bare Ge(100), with buckled dimers (p(2×2)), surface Ge atom (bonded to 3 Ge, and to C of the adsorbate; 0.6 Å below the adsorbate-free surface's top heavy atom) beside intact adsorbed pyrrole, coverage 0.78 per nm²
functional: r²SCAN on r²SCAN+rVV10 geometries
atoms-in-molecules (AIM) charge on Ge in the ground state: 0.18 e
Bader charge of Ge with the core hole (hole charge included): -0.06 e